Computed values

Task: estimate the PBE result for monoclinic W₃Nb in P2/m.
Answer: ⟨d⟩ from the Nb site to its 8 NNs 2.780 angstrom

Q: What does r²SCAN+D3(BJ) give for monoclinic W₃NbSe₃Te₅ in Pm?
A: The ⟨d⟩ from the Nb site to its 8 NNs is 2.792 angstrom.